Calculated properties

formula, system, theory, result
gaseous InBr3(NCMe), name: (acetonitrile)tribromoindium, ωB97X-D3(BJ), In(center)–Br(ligand) distance 2.447 Å; internuclear separation R(In–N) 2.296 Å; bond angle ∠(Br–In–Br) 118 degrees; Br–In–N angle 99 degrees
gaseous InBr3, name: indium tribromide, ωB97X-D3(BJ), In(center)–Br(ligand) distance 2.418 Å; bond angle ∠(Br–In–Br) 120 degrees